Calculated properties

At the DFT-PBEsol level, TiIr7 (Fm-3m) (-2% biaxial strain in the (001) plane) shows a calculated bandgap of 0.00 eV.

According to DFT (LDA), tetragonal Mn₂FeCoAl₈ (I4/mmm, tetragonal) has a calculated bandgap of 0.00 eV.

According to HSE12s, Heusler Co2FeSn (Fm-3m) has a calculated bandgap of 0.00 eV.

At the mTASK level, tetragonal SiO₂ (I4₁/amd, tetragonal) shows a calculated bandgap of 9.13 eV. Measurements on SiO2 (phase not stated) find a band gap of 9.0 eV (indirect).